Calculations on one N atom replacing one O atom in a-InGaZnO₄ at a reduced density of 5.53 g/cm³ (at an O site originally bonded to Ga at 1.90 Å, In at 2.25 Å, In at 2.25 Å, In at 2.32 Å) with HISS (remark: a learned potential made the glass; not checked against measurements, and a related check on crystals missed; one site in one model) yield an O vacancy filling energy relative to ½N₂ (q = 0 empty, q = -1 filled, EF at the CBM, negative if exothermic) of 1.62 eV and an O vacancy filling energy relative to ½N₂ (q = +2 empty, q = -1 filled, EF at the CBM, negative if exothermic) of 0.29 eV.